{"compound": "SrPtTeO₆", "space_group": "P312, trigonal", "method": "MACE-MPA-0 (machine-learned potential)", "stiffness matrix element C44 [GPa]": 31.95, "νH": 0.309, "polycrystalline P-wave velocity [km/s]": 4.851, "transverse acoustic velocity vT in polycrystalline form [km/s]": 2.549, "Debye temperature ΘD from the average sound velocity [K]": 345.4}
{"compound": "ScAlTe3", "space_group": "R-3", "method": "SevenNet-l3i5 (machine-learned potential)", "stiffness matrix element C44 [GPa]": 18.45, "mixing enthalpy with respect to R3̄ Sc₂Te₃ and R3̄ Al₂Te₃ [meV atom⁻¹]": 20.63, "νH": 0.292, "polycrystalline P-wave velocity [km/s]": 3.309, "transverse acoustic velocity vT in polycrystalline form [km/s]": 1.794, "Debye temperature ΘD from the average sound velocity [K]": 194.7}
{"compound": "Ti₂CO", "space_group": "I4₁/amd, tetragonal", "method": "MACE-MPA-0 (machine-learned potential)", "stiffness matrix element C44 [GPa]": 129.2, "νH": 0.224, "polycrystalline P-wave velocity [km/s]": 9.055, "transverse acoustic velocity vT in polycrystalline form [km/s]": 5.399, "Debye temperature ΘD from the average sound velocity [K]": 823.3}
{"compound": "Ca₂HFCl₂", "space_group": "P4̄m2, tetragonal", "method": "SevenNet-0+D3(BJ) (machine-learned potential)", "stiffness matrix element C44 [GPa]": 35.55, "νH": 0.285, "polycrystalline P-wave velocity [km/s]": 5.829, "transverse acoustic velocity vT in polycrystalline form [km/s]": 3.196, "Debye temperature ΘD from the average sound velocity [K]": 415.2}
{"compound": "hafnium zirconium titanium nitride (HfZr₂TiN₄)", "space_group": "P3m1, trigonal", "method": "PET-MAD-S 1.6 (machine-learned potential)", "stiffness matrix element C44 [GPa]": 143.9, "νH": 0.202, "polycrystalline P-wave velocity [km/s]": 7.364, "transverse acoustic velocity vT in polycrystalline form [km/s]": 4.501, "Debye temperature ΘD from the average sound velocity [K]": 659.6}
{"compound": "cesium zinc tin selenide (Cs₂ZnSnSe₄)", "space_group": "I4̄2m, tetragonal", "method": "PET-OMat-S (machine-learned potential)", "stiffness matrix element C44 [GPa]": 6.38, "highest Γ-point phonon frequency of the simulation cell [cm-1]": 233.0, "νH": 0.264, "polycrystalline P-wave velocity [km/s]": 2.505, "transverse acoustic velocity vT in polycrystalline form [km/s]": 1.419, "Debye temperature ΘD from the average sound velocity [K]": 144.9}
{"compound": "Ag-Al compound Ag₆Al", "space_group": "R3̄, rhombohedral", "method": "SevenNet-0 (machine-learned potential)", "stiffness matrix element C44 [GPa]": 13.78, "νH": 0.421, "polycrystalline P-wave velocity [km/s]": 3.514, "transverse acoustic velocity vT in polycrystalline form [km/s]": 1.299, "Debye temperature ΘD from the average sound velocity [K]": 168.7}
{"compound": "Mg-In-Al compound Mg₅In₄Al", "space_group": "P4/mmm, tetragonal", "method": "PET-OMat-S (machine-learned potential)", "stiffness matrix element C44 [GPa]": 7.26, "νH": 0.373, "polycrystalline P-wave velocity [km/s]": 3.490, "transverse acoustic velocity vT in polycrystalline form [km/s]": 1.573, "Debye temperature ΘD from the average sound velocity [K]": 186.7}
{"compound": "TlCrOsO6", "space_group": "P312", "method": "DFT-PBEsol", "stiffness matrix element C44 [GPa]": 19.06, "maximum atom-resolved spin moment [μ_B]": 1.733, "νH": 0.249, "polycrystalline P-wave velocity [km/s]": 3.417, "transverse acoustic velocity vT in polycrystalline form [km/s]": 1.976, "Debye temperature ΘD from the average sound velocity [K]": 271.0}
{"compound": "LaAuSi", "space_group": "P63/mmc", "method": "PET-OMAD-S (machine-learned potential)", "stiffness matrix element C44 [GPa]": 41.54, "νH": 0.282}
{"compound": "barium strontium lanthanum oxide (Ba₂SrLa₄O₉)", "space_group": "R3, rhombohedral", "method": "MACE-MPA-0 (machine-learned potential)", "stiffness matrix element C44 [GPa]": 18.88, "highest Γ-point phonon frequency of the simulation cell [cm-1]": 579.7, "mixing enthalpy with respect to R3 Ba₃La₄O₉ and R3 Sr₃La₄O₉ [meV atom⁻¹]": -1.140, "νH": 0.349, "polycrystalline P-wave velocity [km/s]": 4.704, "transverse acoustic velocity vT in polycrystalline form [km/s]": 2.265}
{"compound": "ScPtSn", "space_group": "P63mc", "method": "MACE-MPA-0 (machine-learned potential)", "stiffness matrix element C44 [GPa]": 43.64, "νH": 0.353, "polycrystalline P-wave velocity [km/s]": 3.700, "transverse acoustic velocity vT in polycrystalline form [km/s]": 1.764, "Debye temperature ΘD from the average sound velocity [K]": 214.1}
{"compound": "cadmium mercury telluride (CdHg₄Te₅)", "space_group": "I4̄m2, tetragonal", "method": "Stillinger-Weber (force field)", "stiffness matrix element C44 [GPa]": 18.58, "νH": 0.338, "polycrystalline P-wave velocity [km/s]": 2.871, "transverse acoustic velocity vT in polycrystalline form [km/s]": 1.422, "Debye temperature ΘD from the average sound velocity [K]": 147.0}
{"compound": "Sr-Mg-Ag compound SrMg₂Ag₄", "space_group": "I4/mmm, tetragonal", "method": "DFT-PBEsol", "stiffness matrix element C44 [GPa]": 17.59, "νH": 0.325, "polycrystalline P-wave velocity [km/s]": 3.761, "transverse acoustic velocity vT in polycrystalline form [km/s]": 1.916, "Debye temperature ΘD from the average sound velocity [K]": 233.1}
{"compound": "ScSiGeTaO8", "space_group": "I-4m2", "method": "DFT-PBEsol", "stiffness matrix element C44 [GPa]": 97.06, "highest Γ-point phonon frequency of the simulation cell [cm-1]": 1005, "mixing enthalpy with respect to I4̄m2 ScSi₂TaO₈ and I4̄m2 ScGe₂TaO₈ [meV atom⁻¹]": 7.543, "νH": 0.308, "polycrystalline P-wave velocity [km/s]": 7.754, "transverse acoustic velocity vT in polycrystalline form [km/s]": 4.087}
{"compound": "U-Au-Al compound UAu₂Al₂", "space_group": "Cmme, orthorhombic", "method": "SevenNet-0 (machine-learned potential)", "remark": "not the ground state", "stiffness matrix element C44 [GPa]": 35.20, "νH": 0.394, "polycrystalline P-wave velocity [km/s]": 3.554, "transverse acoustic velocity vT in polycrystalline form [km/s]": 1.484, "Debye temperature ΘD from the average sound velocity [K]": 184.3}
{"compound": "Y₂SbTe", "space_group": "R3̄m, rhombohedral", "method": "PET-OMat-S (machine-learned potential)", "stiffness matrix element C44 [GPa]": 46.48, "νH": 0.293, "polycrystalline P-wave velocity [km/s]": 4.092, "transverse acoustic velocity vT in polycrystalline form [km/s]": 2.213, "Debye temperature ΘD from the average sound velocity [K]": 237.3}
{"compound": "Ti-Co-Al compound Ti₃Co₂Al₃", "space_group": "P6̄2m, hexagonal", "method": "PET-OMat-S (machine-learned potential)", "stiffness matrix element C44 [GPa]": 72.78, "νH": 0.277, "polycrystalline P-wave velocity [km/s]": 6.718, "transverse acoustic velocity vT in polycrystalline form [km/s]": 3.729, "Debye temperature ΘD from the average sound velocity [K]": 504.9}
{"compound": "hafnium zirconium titanium nitride (Hf₃Zr₃TiN₇)", "space_group": "I4mm, tetragonal", "method": "SevenNet-l3i5 (machine-learned potential)", "stiffness matrix element C44 [GPa]": 95.99, "νH": 0.292}
{"compound": "Mg2Sn5", "space_group": "P4/mbm", "method": "PET-MAD-S 1.6 (machine-learned potential)", "stiffness matrix element C44 [GPa]": 14.42, "νH": 0.363, "polycrystalline P-wave velocity [km/s]": 3.313, "transverse acoustic velocity vT in polycrystalline form [km/s]": 1.535, "Debye temperature ΘD from the average sound velocity [K]": 175.7}
{"compound": "tantalum niobium arsenide (TaNb₂As)", "space_group": "I4̄, tetragonal", "method": "PET-OMAD-S (machine-learned potential)", "stiffness matrix element C44 [GPa]": 59.55, "νH": 0.344, "polycrystalline P-wave velocity [km/s]": 4.966, "transverse acoustic velocity vT in polycrystalline form [km/s]": 2.424, "Debye temperature ΘD from the average sound velocity [K]": 315.5}
{"compound": "Sr2SCl2", "space_group": "C2/m", "method": "vdW-DF-C09", "stiffness matrix element C44 [GPa]": 13.06, "νH": 0.278}
{"compound": "neodymium aluminum germanide (NdAlGe₂)", "space_group": "P3̄m1, trigonal", "method": "MACE-MPA-0 (machine-learned potential)", "stiffness matrix element C44 [GPa]": 31.44, "highest Γ-point phonon frequency of the simulation cell [cm-1]": 262.4, "νH": 0.360, "polycrystalline P-wave velocity [km/s]": 4.093, "transverse acoustic velocity vT in polycrystalline form [km/s]": 1.913, "Debye temperature ΘD from the average sound velocity [K]": 227.2}
{"compound": "Pt-Co-Ni compound Pt₁₂Co₂Ni", "space_group": "I4/m, tetragonal", "method": "EAM (force field)", "stiffness matrix element C44 [GPa]": 99.60, "highest Γ-point phonon frequency of the simulation cell [cm-1]": 203.7, "mixing enthalpy with respect to I4/m Pt₄Ni and I4/m Pt₄Co [meV atom⁻¹]": -0.015, "νH": 0.377, "polycrystalline P-wave velocity [km/s]": 4.427, "transverse acoustic velocity vT in polycrystalline form [km/s]": 1.968}
{"compound": "Ta-Au compound Ta₈Au", "space_group": "I4/mmm, tetragonal", "method": "PET-OMAD-S (machine-learned potential)", "stiffness matrix element C44 [GPa]": 68.67, "νH": 0.381, "polycrystalline P-wave velocity [km/s]": 3.850, "transverse acoustic velocity vT in polycrystalline form [km/s]": 1.690, "Debye temperature ΘD from the average sound velocity [K]": 218.5}
{"compound": "calcium copper arsenide (CaCu₂As₂)", "space_group": "P4/nmm, tetragonal", "method": "SevenNet-0 (machine-learned potential)", "stiffness matrix element C44 [GPa]": 9.20, "νH": 0.426, "polycrystalline P-wave velocity [km/s]": 4.123, "transverse acoustic velocity vT in polycrystalline form [km/s]": 1.479, "Debye temperature ΘD from the average sound velocity [K]": 190.9}
{"compound": "Co3NiCu3", "space_group": "R3m", "method": "MACE-MPA-0 (machine-learned potential)", "stiffness matrix element C44 [GPa]": 61.32, "νH": 0.305, "polycrystalline P-wave velocity [km/s]": 5.518, "transverse acoustic velocity vT in polycrystalline form [km/s]": 2.923, "Debye temperature ΘD from the average sound velocity [K]": 433.2}
{"compound": "lanthanum zirconium silicide (LaZrSi)", "space_group": "P4/nmm, tetragonal", "method": "PET-MAD-S 1.6 (machine-learned potential)", "stiffness matrix element C44 [GPa]": 13.79, "νH": 0.350, "polycrystalline P-wave velocity [km/s]": 3.836, "transverse acoustic velocity vT in polycrystalline form [km/s]": 1.841, "Debye temperature ΘD from the average sound velocity [K]": 211.5}
{"compound": "hafnium titanium sulfide (Hf₃TiS₈)", "space_group": "R3̄m, rhombohedral", "method": "PET-OMat-S+D3(BJ) (machine-learned potential)", "stiffness matrix element C44 [GPa]": 6.16, "νH": 0.276}
{"compound": "Zn₅SSe₂Te₂", "space_group": "I4̄m2, tetragonal", "method": "Stillinger-Weber (force field)", "stiffness matrix element C44 [GPa]": 35.70, "νH": 0.323, "polycrystalline P-wave velocity [km/s]": 4.870, "transverse acoustic velocity vT in polycrystalline form [km/s]": 2.491, "Debye temperature ΘD from the average sound velocity [K]": 285.9}
{"compound": "Hf₄In₂BN", "space_group": "P3̄m1, trigonal", "method": "PET-MAD-S 1.6 (machine-learned potential)", "stiffness matrix element C44 [GPa]": 68.46, "νH": 0.208, "polycrystalline P-wave velocity [km/s]": 4.142, "transverse acoustic velocity vT in polycrystalline form [km/s]": 2.515, "Debye temperature ΘD from the average sound velocity [K]": 317.7}
{"compound": "KRb4AuO2Te", "space_group": "P4/mmm", "method": "MACE-MPA-0 (machine-learned potential)", "stiffness matrix element C44 [GPa]": 8.44, "highest Γ-point phonon frequency of the simulation cell [cm-1]": 516.1, "mixing enthalpy with respect to P4/mmm K₅AuO₂Te and P4/mmm Rb₅AuO₂Te [meV atom⁻¹]": 5.530, "νH": 0.294, "polycrystalline P-wave velocity [km/s]": 3.018, "transverse acoustic velocity vT in polycrystalline form [km/s]": 1.630}